compound  space group  measured  method  result
EuCdSi  #187  -  DFT-r2SCAN  maximum local magnetic moment 6.86 μB; spontaneous magnetization 1.09 T; magnitude of the spin polarisation P at the Fermi energy 79 %; min(E_non-FM) − EFM 27 meV per magnetic atom
CsScSn2S6  P63/mcm  -  DFT-PBE  calculated smallest direct band-gap energy Eg,dir 1.53 eV
AuPS4  #15  -  DFT-r2SCAN  net magnetization 0.00 μB/atom
YbIrB4  #65  -  DFT-r2SCAN  volumetric mass density 11.28 g/cm³; energy above the lowest-energy combination of other phases 15 meV/atom; cohesive energy 6.26 eV/atom; total density of states (TDOS) at EF 0.35 per eV per atom
NaV2F6  P312  -  r2SCAN+U  volumetric mass density 3.40 g/cm³; energy above the lowest-energy combination of other phases 22 meV/atom
LiMgF3  R3c  -  r2SCAN0  calculated smallest direct band-gap energy Eg,dir 11.62 eV; volumetric mass density 3.03 g/cm³; energy above the lowest-energy combination of other phases 14 meV/atom
Ta2NbBr7  #139  -  r2SCAN+D4  volume per atom 29.0 Å^3/atom
Sr2HoNbO6  I4/m  -  DFT-r2SCAN  volumetric mass density 6.26 g/cm³; energy above the lowest-energy combination of other phases 15 meV/atom
BiBr3 (bismuth tribromide)  #12  BiBr3 (P21/c): density = 5720 kg/m³ (298 K)  r2SCAN+D4  volumetric mass density 5.14 g/cm³; energy above the lowest-energy combination of other phases -320 meV/atom
Mo2O5  P21/m  -  a test of r2SCAN+U's magnetic order (no splitting calculated)  HSE06-calculated average altermagnetic (AM) splitting of opposite-spin bands 0.000 eV
AgWF7  #146  -  r2SCAN+rVV10  rigidity modulus 9 GPa; modulus of elasticity 25 GPa
LaB2C2  I4/mcm  -  DFT-PBE  volumetric mass density 5.27 g/cm³; energy above the lowest-energy combination of other phases 3 meV/atom; cohesive energy 6.93 eV/atom; total density of states (TDOS) at EF 0.17 per eV per atom